Computed values

According to HSE06, V_O–N complex near the a-Al₂O₃/a-InGaZnO₄ interface (a-InGaZnO₄ side of interface 1, d = 6.4 Å) (remark: one site in one model; the defect moves or rebonds away from this site; a lower structure may be missing; includes a wider rearrangement of the stack; not checked against measurements) has an energy change on passivation, atoms exchanged with N₂ molecules, Fermi level at midgap of amorphous InGaZnO₄ (negative if exothermic) of 1.47 eV and a DFT reaction energy of NH₃ passivation with 3/2 H₂ by-product, E_F at mid-gap in amorphous InGaZnO₄ (negative values exothermic) of 2.58 eV.